First-principles data

Formula; Symmetry; Theory; Result
CuAu2Zn; I4/mmm; r2SCAN; maximum ρλ over the transport axes 7.85 ×10⁻¹⁶ Ω m²
cubic Fe₂IrSi; #216; r2SCAN; "λ at the reflectance dip 400 nm; R_min at the reflectivity dip 38 %"
orthorhombic Ni₄Cu₃Ge; #51; r2SCAN; "interband ε2 at 3 eV 9.8; interband ε2 at 5 eV 7.1"
monoclinic C₃H₅AgOS₂; #14; r2SCAN with spin–orbit coupling; "spin splitting ΔEVB 0.00 meV; valence-band spin-splitting constant 0.00 eV Å; conduction-band spin splitting 0.00 meV; conduction-band spin-splitting coefficient α 0.00 eV Å"
cubic Ba₂ScRuO₆; #225; r2SCAN; "⟨V_Bader⟩(Ba) 21.1 Å^3; ⟨V_Bader⟩(Sc) 8.2 Å^3; ⟨V_Bader⟩(Ru) 9.7 Å^3; ⟨V_Bader⟩(O) 12.4 Å^3"
monoclinic Au₅Sb; #12; r2SCAN; "mean atoms-in-molecules (AIM) charge on Au -0.13 e; mean atoms-in-molecules (AIM) charge on Sb 0.64 e"
orthorhombic Sc₃Co; #62; r2SCAN; "absorption cross section per unit volume of a small sphere in water from 400 to 700 nm 14 μm²/μm³; absorption cross section per unit volume of a small sphere in water from 700 to 1350 nm 4.9 μm²/μm³"
LaInO3; P21/m; r2SCAN; "elastic stiffness constant C44 61.2 GPa; elastic stiffness constant C55 36.6 GPa; elastic stiffness constant C66 58.0 GPa; elastic stiffness constant C15 33.0 GPa; elastic stiffness constant C25 21.2 GPa; elastic stiffness constant C35 36.9 GPa"
trigonal CsY(SeO₄)₂; #147; r2SCAN with spin–orbit coupling; "spin splitting ΔEVB 0.00 meV; valence-band spin-splitting constant 0.00 eV Å; conduction-band spin splitting 0.00 meV; conduction-band spin-splitting coefficient α 0.00 eV Å"
orthorhombic RbLuZnS₃; #63; r2SCAN+rVV10 shifted to the HSE06 gap; "refractive index at 589 nm for light polarized along a 2.29; index of refraction for b-polarized light (589 nm) 2.17; index of refraction for c-polarized light (589 nm) 2.30"
tetragonal Hf₂AlGe₄; #115; r2SCAN; bulk modulus 109 GPa
tetragonal ZrFe₂Si₂; #139; r2SCAN; "elastic stiffness constant C11 223 GPa; elastic stiffness constant C12 156 GPa; elastic stiffness constant C13 100 GPa; elastic stiffness constant C33 287 GPa; elastic stiffness constant C44 99.0 GPa; elastic stiffness constant C66 133 GPa"
rhombohedral TlBe₂WF₈; #148; r2SCAN+U; "electron DOS effective mass 0.42 m₀; conduction band effective density of states Nc at 300 K 6.8e+18 cm^-3; energy of the next same-spin conduction band above the lowest conduction band 2.02 eV; energy offset to the CBM of the other spin channel 0.25 eV; mh 12 m₀; hole DOS effective mass 5.4 m₀"
tetragonal Ni₅GaB; #123; r2SCAN; magnetic moment 0.18 μB/atom
HfZrMoPd; P4mm; r2SCAN; "modulus of rigidity 53.0 GPa; modulus of elasticity 143 GPa; Poisson ratio (ν) 0.35; density 10.7 g cm⁻³; hydrostatic bulk modulus 157 GPa; universal anisotropy 0.23"
tetragonal BaAuAl₂Ge; #107; r2SCAN; "unscreened plasma energy of the conduction electrons 3.85 eV; minimum unscreened ħω_p over polarizations 1.96 eV; lowest plasmon energy 12.54 eV; solar absorptivity of the opaque material 45 %; daylight transmittance of a 10 nm film 19 %; width of the energy range where the principal components of Re ε differ in sign 0.00 eV"
monoclinic C₃H₆NO₅PZn; #14; r2SCAN+rVV10; "c-axis hole mass mh,c 2.5 m₀; mh* along b 5.0 m₀; mh* normal to the bc plane 46 m₀"
cubic BaSrInSbO₆; #216; r2SCAN; "electron DOS effective mass 0.23 m₀; conduction band effective density of states Nc at 300 K 2.7e+18 cm^-3; E_CB2 − E_CB1 3.70 eV; mh 2.0 m₀; hole DOS effective mass 6.2 m₀; effective valence band density of states (300 K) 3.8e+20 cm^-3"
BaRhIrB2; I-4m2; r2SCAN; "interband ε2 at 3 eV 9.0; interband ε2 at 5 eV 6.7"
monoclinic Cm₃Si₂S₈I; #15; r2SCAN; theoretical band gap 2.53 eV
C20H12N6O2; P21/c; r2SCAN+rVV10; V/N 10.0 A^3/atom
chalcopyrite AgAlS₂; -; r2SCAN with spin–orbit coupling; "spin splitting ΔEVB 6 meV; conduction-band spin splitting 0.00 meV"
monoclinic FeCoPd₃; #11; r2SCAN; "Fe magnetic moment 3.42 Bohr magnetons; Co magnetic moment 2.15 Bohr magnetons"
monoclinic Y₈CoAg₂; #8; r2SCAN; density of states at the Fermi level 0.77 per eV per atom